Computed values

Calculations on a random alloy of As2S0.75Se2.25 [P21/c] with r2SCAN+rVV10 yield a ⟨dNN(As–S)⟩ of 2.29 angstrom and a ⟨dNN(As–Se)⟩ of 2.42 angstrom.

Calculations on a randomly substituted solid solution of AgxCu1−xAlO2 (x = 0.733) [R-3m] with r2SCAN meta-GGA yield a ⟨dNN(Ag–O)⟩ of 2.09 angstrom and a ⟨dNN(Cu–O)⟩ of 1.93 angstrom.

With r2SCAN+U, we obtain for a randomly substituted solid solution of VxTi1−xO2 (x = 0.1) [Pnma] a ⟨dNN(V–O)⟩ of 1.95 angstrom and a ⟨dNN(Ti–O)⟩ of 1.97 angstrom.

Calculations on a randomly substituted solid solution of Cu2ZnSiSe3S [Pmn2_1] with r2SCAN meta-GGA yield a ⟨dNN(Cu–Se)⟩ of 2.41 angstrom, a ⟨dNN(Cu–S)⟩ of 2.29 angstrom, a ⟨dNN(Zn–Se)⟩ of 2.47 angstrom, a ⟨dNN(Zn–S)⟩ of 2.38 angstrom, a ⟨dNN(Si–Se)⟩ of 2.30 angstrom and a ⟨dNN(Si–S)⟩ of 2.17 angstrom.

Calculations on a random alloy of SrMo0.25Cr0.75O4 [I41/a] with r2SCAN meta-GGA yield a ⟨dNN(Mo–O)⟩ of 1.77 angstrom and a ⟨dNN(Cr–O)⟩ of 1.64 angstrom.

With r2SCAN+rVV10, we obtain for a randomly substituted solid solution of Nb3Te3S [P6_3/m] a ⟨dNN(Nb–Te)⟩ of 2.84 angstrom and a ⟨dNN(Nb–S)⟩ of 2.63 angstrom.

With r2SCAN meta-GGA, we obtain for a randomly substituted solid solution of Nb2.25Ti0.75Se4 [P6_3/m] a mean nearest-neighbour Nb–Nb distance of 2.88 angstrom, a ⟨dNN(Nb–Ti)⟩ of 3.05 angstrom, a ⟨dNN(Nb–Se)⟩ of 2.67 angstrom, a mean nearest-neighbour Ti–Ti distance of 3.16 angstrom and a ⟨dNN(Ti–Se)⟩ of 2.62 angstrom.

With r2SCAN+U, we obtain for a randomly substituted solid solution of MgVCrO4 [I4_1/a] a ⟨dNN(V–O)⟩ of 2.03 angstrom and a ⟨dNN(Cr–O)⟩ of 2.00 angstrom.

With r2SCAN meta-GGA, we obtain for a random alloy of LuGdO3 [Ia-3] a ⟨dNN(Lu–O)⟩ of 2.25 angstrom and a ⟨dNN(Gd–O)⟩ of 2.31 angstrom.

Calculations on a randomly substituted solid solution of Mo(Se1−xTex)2 (x = 0.3665) [P6_3/mmc] with r2SCAN+rVV10 yield a ⟨dNN(Mo–Se)⟩ of 2.54 angstrom and a ⟨dNN(Mo–Te)⟩ of 2.71 angstrom.

With r2SCAN meta-GGA, we obtain for a random alloy of Pd0.254Pt0.746 [Fm-3m] a mean nearest-neighbour Pd–Pd distance of 2.77 angstrom, a ⟨dNN(Pd–Pt)⟩ of 2.78 angstrom and a mean nearest-neighbour Pt–Pt distance of 2.78 angstrom.

Calculations on a randomly substituted solid solution of Ca(CrxAl1−x)2O4 (x = 0.25) [Pnma] with r2SCAN+U yield a ⟨dNN(Cr–O)⟩ of 2.00 angstrom and a ⟨dNN(Al–O)⟩ of 1.94 angstrom.

With r2SCAN+rVV10, we obtain for a randomly substituted solid solution of MgxZn1−xTe (x = 0.636) [P6_3mc] a ⟨dNN(Mg–Te)⟩ of 2.78 angstrom and a ⟨dNN(Zn–Te)⟩ of 2.66 angstrom.

Calculations on a randomly substituted solid solution of Ti5Ge0.75Si2.25 [P6_3/mcm] with r2SCAN meta-GGA yield a ⟨dNN(Ti–Ge)⟩ of 2.67 angstrom, a ⟨dNN(Ti–Si)⟩ of 2.65 angstrom, a mean nearest-neighbour Ge–Ge distance of 3.08 angstrom, a ⟨dNN(Ge–Si)⟩ of 3.05 angstrom and a mean nearest-neighbour Si–Si distance of 3.03 angstrom.

Calculations on a random alloy of RuSi0.233Hf0.767 [Pm-3m] with r2SCAN meta-GGA yield a ⟨dNN(Ru–Si)⟩ of 2.69 angstrom and a ⟨dNN(Ru–Hf)⟩ of 2.76 angstrom.

With r2SCAN+U, we obtain for a randomly substituted solid solution of GdxDy1−xVO3 (x = 0.75) [Pnma] a ⟨dNN(Gd–O)⟩ of 2.45 angstrom and a ⟨dNN(Dy–O)⟩ of 2.43 angstrom.